Calculations on an ordered alloy with Al substituting for 1 of 8 Ga atoms in GaN (P6_3mc, no. 186) (wurtzite-type, uncharged Ga7AlN8 cell in space group P3m1, [0001] tensile loading with all other stresses relaxed to zero) with PBEsol yield a true tensile stress (at 1% tensile strain) of 3.44 GPa, a true tensile stress (at 2.5% tensile strain) of 8.58 GPa, a true tensile stress (at 5% tensile strain) of 16.8 GPa, a true tensile stress (at 7.5% tensile strain) of 24.1 GPa, a true tensile stress (at 10% tensile strain) of 30.0 GPa and a true tensile stress (at 12.5% tensile strain) of 33.9 GPa. With PBEsol, we obtain for CuI (F-43m, no. 216) ([110] tensile deformation with full transverse and shear relaxation) (remark: past the first instability in r2SCAN) a true tensile stress (at 17.5% tensile strain) of 5.55 GPa, a true tensile stress (at 20% tensile strain) of 5.64 GPa, a true tensile stress (at 22.5% tensile strain) of 5.62 GPa and a true tensile stress (at 25% tensile strain) of 5.49 GPa. Calculations on TiAl3 (I4/mmm) (D022 structure, in tension along [001], other stresses relaxed) with RPBE yield a true tensile stress (at 1% tensile strain) of 1.89 GPa, a true tensile stress (at 2.5% tensile strain) of 4.63 GPa, a true tensile stress (at 5% tensile strain) of 8.80 GPa, a true tensile stress (at 7.5% tensile strain) of 12.4 GPa, a true tensile stress (at 10% tensile strain) of 15.4 GPa and a true tensile stress (at 12.5% tensile strain) of 17.8 GPa. With RPBE, we obtain for an ordered alloy with Sb substituting for 1 of 16 Ge atoms in Ge (Fd-3m, no. 227) (neutral Ge15Sb supercell, space group R3m, uniaxial tension along [111], all other stress components relaxed) a true tensile stress (at 15% tensile strain) of 9.03 GPa, a true tensile stress (at 17.5% tensile strain) of 9.24 GPa, a true tensile stress (at 18.8% tensile strain) of 9.03 GPa and a true tensile stress (at 20% tensile strain) of 8.36 GPa. With RPBE, we obtain for ZnTe (F-43m) (in tension along [110], other stresses relaxed) a true tensile stress (at 15% tensile strain) of 5.32 GPa, a true tensile stress (at 17.5% tensile strain) of 5.66 GPa, a true tensile stress (at 20% tensile strain) of 5.88 GPa, a true tensile stress (at 22.5% tensile strain) of 5.99 GPa, a true tensile stress (at 25% tensile strain) of 6.02 GPa and a true tensile stress (at 27.5% tensile strain) of 5.96 GPa. With PBEsol, we obtain for ZrC (Fm-3m, no. 225) ([110] tensile deformation with full transverse and shear relaxation) (remark: past the first instability in r2SCAN) a true tensile stress (at 15% tensile strain) of 42.6 GPa, a true tensile stress (at 17.5% tensile strain) of 46.5 GPa, a true tensile stress (at 20% tensile strain) of 49.5 GPa, a true tensile stress (at 22.5% tensile strain) of 51.8 GPa, a true tensile stress (at 25% tensile strain) of 53.3 GPa and a true tensile stress (at 27.5% tensile strain) of 54.2 GPa. Calculations on Ni3Al (Pm-3m) (L12 structure, in tension along [111], other stresses relaxed) with PBEsol (remark: past the first instability in PBEsol) yield a true tensile stress (at 27.5% tensile strain) of 36.6 GPa and a true tensile stress (at 30% tensile strain) of 36.0 GPa. Calculations on an ordered alloy with S on 1 of 16 W sites in W (Im-3m) (neutral W15S cell of symmetry P4mm, in tension along [100], other stresses relaxed) with r2SCAN (remark: the cell distorts with no load, and only one orientation of that was followed) yield a true tensile stress (at 11.2% tensile strain) of 23.3 GPa, a true tensile stress (at 12.5% tensile strain) of 23.0 GPa, a true tensile stress (at 15% tensile strain) of 23.0 GPa, a true tensile stress (at 17.5% tensile strain) of 23.0 GPa and a true tensile stress (at 20% tensile strain) of 22.1 GPa. Calculations on NiSi2 (Fm-3m, no. 225) (CaF2-type, under uniaxial tensile stress along [111]) with PBEsol yield a true tensile stress (at 1% tensile strain) of 2.04 GPa, a true tensile stress (at 2.5% tensile strain) of 4.79 GPa, a true tensile stress (at 5% tensile strain) of 8.65 GPa, a true tensile stress (at 7.5% tensile strain) of 10.9 GPa, a true tensile stress (at 10% tensile strain) of 14.1 GPa and a true tensile stress (at 12.5% tensile strain) of 17.2 GPa. With PBEsol, we obtain for Al3Sc (Pm-3m, no. 221) (L12 structure, tension along [100] at a constant pressure of 8 GPa, other stresses relaxed, stress and strain taken relative to the hydrostatic state) a true tensile stress (at 15% tensile strain) of 20.3 GPa. With PBEsol, we obtain for WC (P-6m2) (WC-type structure, under a constant hydrostatic pressure of 4 GPa, in tension along [2-1-10], other stresses relaxed, stress and strain counted from the hydrostatic state) a true tensile stress (at 1% tensile strain) of 6.24 GPa, a true tensile stress (at 2.5% tensile strain) of 14.9 GPa, a true tensile stress (at 5% tensile strain) of 27.5 GPa, a true tensile stress (at 7.5% tensile strain) of 38.2 GPa, a true tensile stress (at 10% tensile strain) of 47.3 GPa and a true tensile stress (at 12.5% tensile strain) of 54.4 GPa. Calculations on GaSb (F-43m, no. 216) (uniaxial tension along [111] superimposed on a constant hydrostatic tensile stress of 2 GPa, other stress components relaxed, stress and strain relative to the hydrostatic state) with RPBE yield a true tensile stress (at 1% tensile strain) of 0.69 GPa, a true tensile stress (at 2.5% tensile strain) of 1.64 GPa, a true tensile stress (at 5% tensile strain) of 2.98 GPa, a true tensile stress (at 7.5% tensile strain) of 4.04 GPa, a true tensile stress (at 10% tensile strain) of 4.71 GPa and a true tensile stress (at 11.9% tensile strain) of 4.88 GPa.